Calculated properties

formula, case, method, remark, result
amorphous Ga-Zn oxide (Ga:Zn = 1:1), "O atom (bonded to 1 Ga and 2 Zn; 3.23 Å from the defect) at an O vacancy holding one H (charge +1; as H on metal; the missing O was bonded to 2 Ga and 1 Zn; nearest metals Ga at 1.8 Å, Ga at 2.7 Å, Zn at 3.0 Å, Zn at 3.5 Å and Ga at 3.6 Å)", HSE06 on r2SCAN geometries, such values missed their lab check; a learned potential made the glass, ¹⁷O quadrupolar coupling constant C_Q 5.19 MHz
non-crystalline HfO2 carrying 6.7 fluorine atoms per nm² of surface, "surface Hf atom (bonded to 4 O and 2 F, and to N of the adsorbate; 3.3 Å below the adsorbate-free surface's top heavy atom) beside intact adsorbed N2H4, coverage 0.84 per nm²", r2SCAN+rVV10, "one small patch, and a learned potential made the glass; the surface is metastable, as it has a lower form; a bond of the surface opens", shortest Hf–O bond length 1.99 Å; maximum Hf–O bond length 2.18 Å; shortest Hf–F bond length 2.11 Å; maximum Hf–F bond length 2.12 Å; Hf(surface)-N(adsorbate) bond distance 2.46 Å
"hydroxyl-covered m-ZrO2(-111) with terminal OH at 2.3/nm², bridging OH at 2.3/nm² and H2O at 2.3/nm²", "adsorbed product of the step O-H* + Hf(NEtMe)4 → O-Hf(NEtMe)3* + HNEtMe, coverage 0.75 per nm²", r2SCAN on r2SCAN+rVV10 geometries, the product may have lower forms, vacuum-level shift upon adsorption (vs. the adsorbate-free surface) -0.17 eV
gaseous TeCl(NEtMe), name: chloro(ethylmethylamido)tellurium, G0W0@ωB97X-D3(BJ)//ωB97X-D3(BJ), -, "ionization energy of occupied level 1, counted from the highest, degenerate levels grouped 8.2 eV"
"bare CoSi2(111), ending in a Si-Co-Si trilayer", "ordered monolayer of the amine C18H39N (R-NH2 → RNH2*, R = octadecyl), 5.47 molecules per nm², 2 per cell", BEEF-vdW on rev-vdW-DF2 geometries, this kind of calculation missed its lab check; such changes were mostly too negative; not every molecule is bonded to the surface, WF shift vs. uncoated substrate -2.91 eV
O vacancy decorated with 2 H atoms near the amorphous Al2O3/amorphous SiO2 interface, 2.6 Å into the amorphous Al2O3 from interface 1, HISS, one site in one model; shallow levels aren't counted; the passivant doesn't stay bonded at the defect; includes a wider rearrangement of the stack, preferred charge state for a Fermi level at the valence band top of amorphous Al2O3 4 e; defect charge state with the Fermi level at the conduction band edge of amorphous Al2O3 0.00 e
a-InGaZnO4 (6.9 OH/nm²), "band of the O-H stretch of weakly hydrogen-bonded OH bonded to Ga (one mode per cell) at the reacting site before the step O-H* + Si2Cl6 → O-Si(SiCl3)Cl2* + HCl (SiCl3 = trichlorosilyl), 1.2 nm² cell", r2SCAN+rVV10, "such values missed their lab check in r2SCAN+rVV10; one small patch, and a learned potential made the glass; rough for a hydrogen-bonded group", anharmonic wavenumber estimated from a Morse potential 3491 1/cm
an O dangling bond (backed by three Hf) near the interface of amorphous HfO2 on monolayer MoS2, "1.8 Å into the amorphous HfO2 from interface 1, total charge 0, reaction: O-H → bare O + H on a nearby anion", HSE06+D3(BJ), one path at one site in one model; not checked against measurements, "ΔE‡ (forward) 0.68 eV; Ea,rev 1.10 eV; reaction energy (negative = exothermic) -0.42 eV"
hexagonal lanthanum oxide, "zirconium-aluminum pair (Zr_La–Al_La), charge -1", DFT-r2SCAN, -, average Bader charge of 3 O atoms 3.7 Å from the defect center -1.42 e; average Bader charge of 2 O atoms 4.1 Å from the defect center -1.41 e; net atomic charge from Bader analysis for one La atom 4.8 Å from the center of the defect 2.02 e; net atomic charge from Bader analysis for one O atom 5.3 Å from the center of the defect -1.42 e
"Re_5/β-Si3N4(10-10) with surface NH2 and NH densities of 4.5 and 4.5 nm⁻², respectively", "lowest form found, unreacted with the surface", r2SCAN+rVV10, this method missed its lab check; may include a change of the surface itself; rests on an intact structure that is metastable against reacting with the surface, "energy gain per atom on clustering of isolated adatoms (positive if clustering is favorable) 3.66 eV; energy to remove one atom from the cluster as an isolated adatom 4.68 eV; energy per atom relative to the bulk metal 3.54 eV; cluster binding energy per atom with respect to atoms in vacuum (> 0 if bound) 4.42 eV; E_3 + E_2 − EN (adsorbed clusters, N the total number of atoms) 6.09 eV"
perfluorobutadiene adsorbate on clean Al(111), "coverage 0.91 per nm², intact", rev-vdW-DF2, "the same calculation in r2SCAN+rVV10 missed its lab check; at best metastable, as a reacted form is lower in r2SCAN+rVV10", binding energy to the surface (negative if bound) -1.15 eV
ferroelectric orthorhombic HfO2 (space group Pca21) with 1.56% of the anion sites occupied by Se, "stress-free, Hf32O63Se cell", DFT-r2SCAN, -, "average clamped static dielectric constant 22.5; εa at fixed strain (static, long axis) 20.0; static dielectric constant along b at fixed strain 24.5; static dielectric constant parallel to the polarization axis c at constant strain 23.0"
three-N-backbonded Ga dangling bond plus OH near the interface between Si3N4 and the polar faces of Al0.25Ga0.75N, "0.6 Å into the Al0.25Ga0.75N from interface 1, the metal face, (0001), of Al0.25Ga0.75N against Si3N4", DFT-HSE06, one site in one model; the passivant also bonds to other atoms; its depth differs with its charge, total spin moment in charge state +2 0.00 Bohr magnetons
intragranular diffusion of Ru in bulk Ir, -, DFT-PBEsol, the same calculation in r2SCAN missed its lab check; not relaxed in its magnetic state, migration energy of the substitutional ruthenium–iridium vacancy complex 3.00 eV
structurally amorphous Ru72Si18N10, melt-quenched, DFT-PBEsol, a learned potential made the glass, typical N–N nearest-neighbor distance 2.83 Å; typical interatomic distance from nitrogen to the closest silicon 3.03 Å; typical interatomic distance from nitrogen to the closest ruthenium 1.95 Å; typical Si–Si nearest-neighbor distance 3.07 Å; typical interatomic distance from silicon to the closest ruthenium 2.35 Å; typical Ru–Ru nearest-neighbor distance 2.57 Å
amorphous Ga2O3, "Ga atom (bonded to 4 O; 2.49 Å from the defect) at interstitial H (charge -1; as H on metal; nearest metals Ga at 1.6 Å, Ga at 2.5 Å, Ga at 3.0 Å, Ga at 3.2 Å and Ga at 3.3 Å)", LAK on r2SCAN geometries, such values missed their lab check; a learned potential made the glass; usually not the lowest form at this charge; includes a lasting rearrangement of the glass, C_Q (e²qQ/h) of ⁷¹Ga -19.3 MHz
CH3NCH2(a) → CH3NCH(a) + H(a) on RuAl(110)-Al/Ru, -, harmonic transition-state theory on rev-vdW-DF2, this method missed its lab check on barriers, "log10 kb (s⁻¹ per site, unit coverages) at 300 °C 7.2; log10 γ at 300 °C, γ = reaction probability per gas-surface collision 0.0"
CH2CCHN adsorbed on the Al/Cu-terminated (101) surface of θ-CuAl2, -, rev-vdW-DF2, this method missed its lab check; the surface itself rearranges, "formation energy E_f with respect to gaseous CH4, NH3 and H2 3.65 eV"
bare amorphous Al2O3, "C atom (bonded to 2 H, O and C) of intact adsorbed EtOH, coverage 0.90 per nm²", r2SCAN ΔSCF on r2SCAN+rVV10 geometries, "not checked against measurements; one small patch, and a learned potential made the glass; at best metastable, as a reacted form is lower", "C 1s BE shift vs. the C bonded to C, O and 2 H in ethanol vapour 0.93 eV; initial-state part of the C 1s shift (relative to C bonded to 2 H, O and C in gaseous EtOH) 1.91 eV; final-state (screening) part of the C 1s shift (relative to C bonded to 2 H, O and C in gaseous EtOH) -0.98 eV"
amorphous In-Ga-Zn-O (In:Ga:Zn = 2:1:2), "O atom (of a hydroxyl; neighbours Zn at 1.95 Å (which has 4 O), Zn at 1.99 Å (4 O), Zn at 2.10 Å (4 O); H at 1.023 and 2.28 Å; 1.02 Å from the defect) at two interstitial H from a split H2 (charge 0; as one H on metal and a hydroxyl; the metals nearest to either H are In at 1.9 Å, Zn at 2.4 Å, Zn at 2.4 Å, Zn at 2.5 Å and Zn at 2.5 Å)", HSE06 on r2SCAN geometries, such values missed their lab check; a learned potential made the glass, ¹⁷O quadrupolar coupling constant C_Q -2.71 MHz; electric-field-gradient (EFG) asymmetry η 0.71
a free-standing (100) film of 6 cation layers cut from polar orthorhombic (Pca21) HfO2, "polar axis c, 1×2 cell, bare, doped with 2 Dy for Hf and 1 O vacancy per 51 Å² cell, dopants in the outermost cation layer", LDA on r2SCAN+rVV10 geometries, not checked against measurements; the doped film is only metastable, "solution energy per Dy, taking up bixbyite Dy2O3 and giving off monoclinic HfO2 -0.099 eV per Dy; dopant-induced shift in the vacuum-level step ΔE_vac (dopant side minus far side) -1.01 eV"
layered hexagonal Al0.75Sc0.25N (layers constrained to be planar) co-doped with 2.08% Si on the cation sublattice and 2.08% C on the anion sublattice, "stress-free, one quasi-random Al35Sc12SiCN47 cell", HSE06 on r2SCAN+rVV10 geometries, not checked against measurements, total energy relative to the wurtzite structure 124.3 meV per formula unit
Si(001)-2×1 with adsorbed H on all spectator sites, "band of the C-Si stretch of SiH2 bonded to C and Cl (mixed with the Si-C stretch of C bonded to four Si; one mode per cell) at the reacting site after the step SiH2Cl2(g) → SiH2Cl* + Cl* (at the two atoms of one dimer (bare Si and bare C)), 2.4 nm² cell", rev-vdW-DF2, the product may have lower forms, harmonic wavenumber 756 1/cm
CdTe (cadmium telluride), "hydrogen-silver pair (H_i–Ag_Cd), charge 0, C3v symmetry, local vibrational mode: the highest of 2, mainly a stretch of Te-H", DFT-r2SCAN, -, proportion of the vibrational mode's kinetic energy localised on the hydrogen of the defect 0.99; angular deviation from ⟨111⟩ of the motion of the hydrogen atom in the defect 0 °